Calculated properties

PET-OMAD-S (machine-learned potential) predicts that Sc4BP2 [I4/mmm, #139] has a formation energy per atom of -0.85 eV/atom.